- As2 Ga2 In1 Sb1 (P3m1, trigonal), +1.5% biaxial strain parallel to (0001): GGA-PBE (remark: doubtful) density of states within about 0.2 eV of the Fermi level 0.026 states/eV per atom
- Au1 In5 Ni2 Pd2 (Pm, monoclinic): GGA-PBEsol (remark: doubtful) density of states within about 0.2 eV of the Fermi level 0.406 states/eV per atom
- Cd3 Pt3 Sb1 Sn1 (Pmm2, orthorhombic): GGA-PBE density of states within about 0.2 eV of the Fermi level 0.309 states/eV per atom
- NiPt (Pm-3m), at 1.5 GPa: PW91 density of states within about 0.2 eV of the Fermi level 1.592 states/eV per atom, mean Fermi velocity 3.327 10⁵ m/s
- EuPd2Sn2 (P4/nmm), +1.5% biaxial strain in the (100) plane, other dimensions held: GGA-PBEsol (remark: doubtful) density of states within about 0.2 eV of the Fermi level 1.068 states/eV per atom, spin polarisation near the Fermi level 55.84 %
- Ag1 Na2 Sn1 (P6₃/mmc, hexagonal), uniaxial strain ∥ [0001]: +2.25%, transverse dimensions constant: GGA-PBE density of states within about 0.2 eV of the Fermi level 0.547 states/eV per atom, energy relative to the unstrained cell 0.859 meV/atom, uniaxial stress, positive in tension 0.579 GPa
- Au3Cu2Ag3 (P-4m2), +3% biaxial strain in the (001) plane: revPBE+D3(BJ) (remark: doubtful: the k-mesh, or the interpolation on it, may be too coarse) density of states within about 0.2 eV of the Fermi level 0.288 states/eV per atom
- A15 Mo₃Ge: DFT-LDA density of states within about 0.2 eV of the Fermi level 0.514 states/eV per atom
- C2 Ge2 Pb1 Si3 (Cmm2, orthorhombic), -1% [001] uniaxial strain: r2SCAN+rVV10 density of states within about 0.2 eV of the Fermi level 0.253 states/eV per atom
- C1 Ge3 Si2 (Imm2, orthorhombic): GGA-PBE density of states within about 0.2 eV of the Fermi level 0.084 states/eV per atom
- C5 Nb1 Ta3 Ti1 (Imm2, orthorhombic), +1.5% [001] uniaxial strain: GGA-PBE density of states within about 0.2 eV of the Fermi level 0.316 states/eV per atom, energy relative to the unstrained cell 3.624 meV/atom, uniaxial stress, positive in tension 7.074 GPa
- Ge2 Hf1 Ti1 (Pmma, orthorhombic), +1.5% biaxial strain parallel to (001): PW91 density of states within about 0.2 eV of the Fermi level 0.512 states/eV per atom
- S2 Se2 Ta1 Ti1 (C2/m, monoclinic): PBE+D3(BJ) density of states within about 0.2 eV of the Fermi level 0.423 states/eV per atom
- Co3 Fe4 (R3, rhombohedral): GGA-PBEsol density of states within about 0.2 eV of the Fermi level 1.070 states/eV per atom, spin polarisation near the Fermi level -49.89 %, largest spin moment on one atom 2.497 μB
- As1 Cl1 Cu1 In1 (R3m, rhombohedral): DFT-LDA density of states within about 0.2 eV of the Fermi level 0.399 states/eV per atom
- Hf1 Se2 Te2 W1 (P6̄m2, hexagonal): GGA-PBEsol density of states within about 0.2 eV of the Fermi level 0.355 states/eV per atom
- Co1 Rh1 (P3m1, trigonal), +1.2% biaxial strain parallel to (0001): GGA-PBEsol density of states within about 0.2 eV of the Fermi level 1.299 states/eV per atom, mean Fermi velocity 2.938 10⁵ m/s, spin polarisation near the Fermi level -10.98 %, largest spin moment on one atom 1.652 μB, energy relative to the unstrained cell 5.599 meV/atom, mean in-plane stress, positive in tension 6.113 GPa
- NbMoS4 (P-6m2), +1% uniaxial strain along [1-100], other dimensions held: PBE+D3(BJ) density of states within about 0.2 eV of the Fermi level 0.433 states/eV per atom
- Nb1 S4 W1 (P6̄m2, hexagonal): r²SCAN density of states within about 0.2 eV of the Fermi level 0.418 states/eV per atom
- Ir1 Ni1 Si2 (Pmm2, orthorhombic): r²SCAN density of states within about 0.2 eV of the Fermi level 0.269 states/eV per atom, mean Fermi velocity 5.678 10⁵ m/s
- As1 N1 Nb2 O1 (P2/m, monoclinic): TPSS density of states within about 0.2 eV of the Fermi level 0.519 states/eV per atom
- Nb1 O4 Ti1 (Cmmm, orthorhombic), +2% [001] uniaxial strain: GGA-PBEsol density of states within about 0.2 eV of the Fermi level 0.635 states/eV per atom
- Ag1 Al4 Cu1 (Cmmm, orthorhombic): r²SCAN density of states within about 0.2 eV of the Fermi level 0.269 states/eV per atom
- PdCo2RuGe2 (P-6m2), at 20 GPa: GGA-PBE (remark: doubtful) density of states within about 0.2 eV of the Fermi level 0.789 states/eV per atom, largest spin moment on one atom 0.002 μB
- Hf1 Si4 Ti3 (Pmmm, orthorhombic), (001) biaxial strain, ε_∥ = +4.5%, ε_⊥ = 0: GGA-PBEsol density of states within about 0.2 eV of the Fermi level 0.612 states/eV per atom, energy relative to the unstrained cell 48.48 meV/atom, mean in-plane stress, positive in tension 10.71 GPa
- In1 Li1 Se1 (P4/mmm, tetragonal): DFT-LDA density of states within about 0.2 eV of the Fermi level 0.343 states/eV per atom, mean Fermi velocity 7.224 10⁵ m/s
- Ga1 In3 (Cmmm, orthorhombic), -3% biaxial strain parallel to (100): GGA-PBEsol density of states within about 0.2 eV of the Fermi level 0.427 states/eV per atom, mean in-plane stress, positive in tension -1.773 GPa
- Ti2PtPdSi4 (Pm): r²SCAN density of states within about 0.2 eV of the Fermi level 0.381 states/eV per atom
- Ag1 Cu2 Sn1 (Pm, monoclinic), -0.8% [010] uniaxial strain: DFT-LDA density of states within about 0.2 eV of the Fermi level 0.241 states/eV per atom, energy relative to the unstrained cell 0.186 meV/atom, uniaxial stress, positive in tension -0.728 GPa
- eta-AuSn₄ (Ccce, orthorhombic), -0.75% biaxial strain parallel to (001): GGA-PBEsol density of states within about 0.2 eV of the Fermi level 0.427 states/eV per atom, mean in-plane stress, positive in tension -0.766 GPa
- Ge1 Si1 (I4̄m2, tetragonal): GGA-PBEsol density of states within about 0.2 eV of the Fermi level 0.363 states/eV per atom
- Co1 Cu1 (Pmm2, orthorhombic), -0.75% biaxial strain parallel to (001): GGA-PBE density of states within about 0.2 eV of the Fermi level 1.055 states/eV per atom, spin polarisation near the Fermi level -69.00 %, largest spin moment on one atom 1.552 μB